With r2SCAN+rVV10, we obtain for the reaction O-H* + MoO2Cl2 → O-MoO2Cl* + HCl at a full inhibitor layer of pivalic acid (bound by tBuCOOH + OH* → C5H9O2* + H2O; 2.8 per nm²) on amorphous SiO2 with 4.1 OH per nm² (1.45 nm² cell) (remark: not checked against measurements; one patch of a glass that a learned potential made; the slab has a lower form) an apparent activation energy relative to the separated reactants of 0.05 eV, a ΔE‡ (from the adsorbed state) of 0.69 eV, a reaction energy before product desorption, relative to the separated reactants of -0.16 eV and a ΔE_r for non-interacting reactants going to non-interacting products of -0.20 eV.

With optB88-vdW//r2SCAN+rVV10, we obtain for the reaction Si(nBu)(OH)3 → C4H11O3Si* + H* (by C-H scission; Si(nBu)(OH)3 = butyltrihydroxysilane) on clean W(110) (1.13 nm² cell) (remark: r2SCAN+rVV10 missed its lab check on barriers; crowded by its periodic images) an apparent activation energy relative to the separated reactants of -0.95 eV.

With rev-vdW-DF2//r2SCAN+rVV10, we obtain for the reaction [S]* + Hf(NMe2)4 → NMe2* + [S]Hf(NMe2)3* (Hf(NMe2)4 = tetrakis(dimethylamido)hafnium) at a full inhibitor layer of benzenethiol (bound by PhSH → C6H5* + S* + ½ H2; 1.9 per nm²) on clean Ru(0001) (1.57 nm² cell) (remark: not checked against measurements; from a constrained structure, not a true saddle) an apparent activation energy relative to the separated reactants of 0.97 eV and a ΔE‡ (from the adsorbed state) of 1.72 eV.

With HSE06-D3(BJ)//r2SCAN+rVV10, we obtain for the reaction O-[C3H9Si]* + HfCp2Me2 → O-Hf(C5H5)2Me* + [C3H9Si]Me (HfCp2Me2 = bis(cyclopentadienyl)dimethylhafnium) at a full inhibitor layer of (dimethylamino)trimethylsilane (bound by SiMe3(NMe2) + H* → SiC3H9* + C2H7N; 2.5 per nm²) on a-HfO₂ with a surface OH coverage of 6.7 per nm² (1.19 nm² cell) (remark: not checked against measurements; from a constrained structure, not a true saddle; one patch of a glass that a learned potential made) an apparent activation energy relative to the separated reactants of 3.00 eV and a ΔE‡ (from the adsorbed state) of 3.87 eV.